## HgZnSiO4 in I-4
DFT (r2SCAN) results
remark: or more
electrons' least distance to the next band, among the states near their edge: 5.00 eV
electrons' distance to the next band at their edge: 5.00 eV

## NiO2 in C2/m
r2SCAN+U+rVV10 results
electrons' least distance to the next band, among the states near their edge: 0.07 eV
electron mass in the lightest direction: 0.95 mₑ
electron mass in the heaviest direction: 1.57 mₑ
distance from the electrons' edge to the other spin's: 0.00 eV
electrons' distance to the next band at their edge: 0.31 eV
holes' least distance to the next band, among the states near their edge: 0.39 eV